DFT results

We ran transition-state theory on PBE0-D3(BJ) on the gas-phase reaction V(NiPr2)4 → VH(NiPr2)3 + iPrN=CMe2 (remark: not checked against measurements) and found that its log10 of the high-pressure-limit unimolecular rate constant k∞ in s⁻¹ at 200 °C is -9.7, its log10 of the high-pressure-limit unimolecular rate constant k∞ in s⁻¹ at 300 °C is -5.7 and its log10 of the high-pressure-limit unimolecular rate constant k∞ in s⁻¹ at 400 °C is -2.9.
When wurtzite AlN doped with 33.3% Lu on the cation sites (zero external stress, random alloy modelled by one Al$_{32}$Lu$_{16}$N$_{48}$ SQS, no domain walls) is calculated with LDA (remark: not checked against measurements), the elastic tensor component C$_{11}$ is 283 GPa, the elastic tensor component C$_{12}$ is 145 GPa, the elastic tensor component C$_{13}$ is 134 GPa, the elastic tensor component C$_{33}$ is 217 GPa and the elastic tensor component C$_{44}$ is 87 GPa.
We ran PBEsol on randomly placed interstitial O atoms in RuSi in Pm-3m (6.1 per 100 lattice sites) and found that its typical spacing from one oxygen atom to the closest other oxygen atom is 2.89 Å, its typical shortest O–Ru distance for each O atom is 2.06 Å, its typical shortest O–Si distance for each O atom is 1.75 Å, its typical spacing from one ruthenium atom to the closest other ruthenium atom is 2.86 Å, its typical shortest Ru–Si distance for each Ru atom is 2.42 Å and its typical spacing from one silicon atom to the closest other silicon atom is 2.85 Å.
We ran r²SCAN+rVV10 on a metal-ferroelectric-metal stack of (001)-oriented P4mm KNbO$_{3}$ and Ag(001) electrodes at zero bias (17 cation planes thick, ending in NbO2, fcc Ag strained to fit the film, abrupt single-domain model, polarity named as it started) (remark: not checked against measurements; the film lost most of its polarization as it relaxed; sensitive to the k-mesh; carriers spilled into the film in r2SCAN+rVV10, so barriers and fields reflect a pinned band edge, not the interface; rough, as the potential in the film isn't linear) and found that its displacement field D in the middle of the film is 9.4 μC/cm².
When Sn on Zn's site in zinc-blende ZnS in F-43m (net spin 0 μB at charge +2 and 1 μB at charge +1) is calculated with DD-r²SCAN + one-dimensional multiphonon theory with HSE06 coupling (remark: from an extrapolated curve; other routes probably dominate; such values missed their lab check badly, and real capture can be far faster), the electron capture cross-section σ$_{n}$ at 300 K via direct multiphonon emission, defect charge q = +2 before capture is 2.1e-19 cm².
When the aqueous conversion of [Ti(C7H5O2)(OH)3(H2O)2] (octahedral, singlet, ligand bound by 1 carboxyl O) to [Ti(C7H5O2)(OH)3(H2O)] (octahedral, singlet, ligand bound by 2 carboxyl O) (balanced by liquid water; ligand, in any protonation state: benzoate) is calculated with ωB97M-V/SMD//B3LYP-D4 with 12 explicit outer waters and a learned potential's vibrations (remark: not checked against measurements; unsure by about 10 kJ/mol), the standard Gibbs energy difference (products − reactants) at 25 °C is 0.0 kJ mol⁻¹.
We ran r²SCAN on a Pt$_\text{Si}$ center in sinoite (Si$_{2}$ON$_{2}$) (remark: this charge state isn't settled) and found that its d$_{min}$(Pt–N), q = -2 is 2.00 Å and its distance of the Pt atom from the lattice site, charge -2 is 0.62 Å.
We ran PW6B95-D3(BJ)//ωB97X-D3(BJ) on the reactant complex of the gas-phase oxidative addition RhCp + SiH2Cl2 → RhH(SiHCl2)Cp (multiplicity = 3) (remark: not checked against measurements) and found that its relative enthalpy at 298 K (vs. separated reactants) is -71.0 kJ mol⁻¹.